First-principles data

According to r²SCAN, the point defect Cuᵢ× in Sr₃Rh₂Cu [R-3c] (periodic cell with 24 atoms) has a density of states within about 0.4 eV of the Fermi energy of 0.551 states/eV per atom.
At the BEEF-vdW level, the point defect Ta_{Sc} in YSc₂Pt₉ [P4/mmm] (1/4 substitution) shows a density of states within about 0.4 eV of the Fermi energy of 0.547 states/eV per atom.
According to PBEsol, Ba2Cu2Cr2Te5S [Pm] has a heat of formation of -0.7 eV atom⁻¹.
At the r²SCAN level, the (100) surface of TaMo3 [C2/m] (4.7 Å film) shows an electron work function of 3.9 eV.